Simulation summary

Compound, Case, Theory, Remark, Energy relative to the wurtzite phase [meV per formula unit]
"cubic rocksalt (B1) AlN with indium and yttrium substituting 8.33% and 8.33% of the cations, respectively", "σ = 0, single SQS configuration, Al40In4Y4N48", r2SCAN+rVV10, this method missed its lab check, 403.3
"cubic rocksalt (B1) GaN with lithium and hafnium substituting 4.17% and 8.33% of the cations, respectively", "σ = 0, single SQS configuration, Ga42Hf4Li2N48", DFT (PBEsol), the same calculation in r2SCAN+rVV10 missed its lab check, 636.8
layered hexagonal (held flat) BeO with Zn on 33.3% of the cation sites, "stress-free, one quasi-random Be32Zn16O48 cell", DFT (PBEsol), not checked against measurements, 255.2
"Zn-Ti co-doped h-BN-like Al0.67Sc0.33N (2.08% Zn, 2.08% Ti of cation sites), constrained to be planar", "σ = 0, single SQS configuration, Al30Sc16TiZnN48", DFT (r2SCAN), not checked against measurements, 74.4
"cubic rocksalt (B1) Al0.67Sc0.33N with zinc and silicon substituting 2.08% and 2.08% of the cations, respectively", "σ = 0, single SQS configuration, Al30Sc16SiZnN48", r2SCAN+rVV10, this method missed its lab check, 123.5
"cubic rocksalt (B1) GaN with strontium and titanium substituting 4.17% and 4.17% of the cations, respectively", "σ = 0, single SQS configuration, Ga44Sr2Ti2N48", DFT (LDA), the same calculation in r2SCAN+rVV10 missed its lab check, 757.4
layered hexagonal (held flat) ZnO with S on 2.08% of the anion sites, "Zn48O47S periodic cell, no epitaxial constraint, relaxed lattice", DFT (LDA), not checked against measurements, 131.6
"Zn-W co-doped h-BN-like GaN (12.5% Zn, 4.17% W of cation sites), constrained to be planar", "σ = 0, single SQS configuration, Ga40Zn6W2N48", r2SCAN+rVV10, not checked against measurements, 368.4
rs-Zn0.67Mg0.33O with 4.17% Al and 2.08% charge-compensating vacancies on the cation sites, "σ = 0, single SQS configuration, Zn29Mg16Al2O48", r2SCAN+rVV10, this method missed its lab check, -11.4
zinc blende AlN co-doped with 8.33% Ga and 8.33% Gd on the cation sites, "σ = 0, single SQS configuration, Al40Ga4Gd4N48", r2SCAN+rVV10, not checked against measurements, 49.0
zinc blende AlN co-doped with 4.17% Be and 4.17% Ti on the cation sites, "σ = 0, single SQS configuration, Al44Be2Ti2N48", DFT (PBEsol), not checked against measurements, 53.5
zinc blende BeO with Mg on 16.7% of the cation sites, "stress-free, one quasi-random Be40Mg8O48 cell", r2SCAN+rVV10, not checked against measurements, 32.8
layered hexagonal (held flat) GaN with Zn on 37.5% of the cation sites and W on 12.5% of the cation sites, "stress-free, one quasi-random Ga24Zn18W6N48 cell", DFT (PBEsol), "not checked against measurements; a structure has almost no gap, so the k-mesh may be too coarse; an electronic state is unsure", 199.2
"Ca-Si co-doped h-BN-like Al0.75Sc0.25N (4.17% Ca, 4.17% Si of cation sites), constrained to be planar", "σ = 0, single SQS configuration, Al32Sc12Si2Ca2N48", DFT (LDA), not checked against measurements, 85.0
"Mg-W co-doped h-BN-like GaN (6.25% Mg, 2.08% W of cation sites), constrained to be planar", "σ = 0, single SQS configuration, Ga44Mg3WN48", DFT (r2SCAN), not checked against measurements, 420.0
zinc blende ZnS doped with 50% Mg on the cation sites, "σ = 0, single SQS configuration, Zn24Mg24S48", HSE06 on r2SCAN+rVV10 geometries, not checked against measurements, 6.9
"Zn-Si co-doped h-BN-like Al0.75Sc0.25N (4.17% Zn, 4.17% Si of cation sites), constrained to be planar", "σ = 0, single SQS configuration, Al32Sc12Si2Zn2N48", DFT (r2SCAN), not checked against measurements, 140.2
rock salt Zn0.67Mg0.33O with Se on 2.08% of the anion sites, "stress-free, one quasi-random Zn32Mg16O47Se cell", r2SCAN+rVV10, this method missed its lab check, 53.9
"In-Gd co-doped h-BN-like AlN (12.5% In, 12.5% Gd of cation sites), constrained to be planar", "σ = 0, single SQS configuration, Al36In6Gd6N48", DFT (r2SCAN), not checked against measurements, 282.1
"Li-Ta co-doped h-BN-like GaN (16.7% Li, 16.7% Ta of cation sites), constrained to be planar", "σ = 0, single SQS configuration, Ga32Li8Ta8N48", r2SCAN+rVV10, not checked against measurements, 164.3
zinc blende AlN with Sr on 8.33% of the cation sites and Sn on 8.33% of the cation sites, "stress-free, one quasi-random Al40Sr4Sn4N48 cell", r2SCAN+rVV10, not checked against measurements, 30.3
"cubic rocksalt (B1) GaN with zinc and germanium substituting 4.17% and 4.17% of the cations, respectively", "σ = 0, single SQS configuration, Ga44Zn2Ge2N48", HSE06 on r2SCAN+rVV10 geometries, the same calculation in r2SCAN+rVV10 missed its lab check, 938.1
cubic rocksalt (B1) AlN with 8.33% iron substitution on the cation sublattice, "σ = 0, single SQS configuration, Al44Fe4N48", DFT (PBEsol), the same calculation in r2SCAN+rVV10 missed its lab check; a structure wasn't relaxed in its final electronic state; an electronic state is unsure, 159.7
zinc blende GaN with Zn on 8.33% of the cation sites and Ge on 8.33% of the cation sites, "stress-free, one quasi-random Ga40Zn4Ge4N48 cell", r2SCAN+rVV10, not checked against measurements, -7.4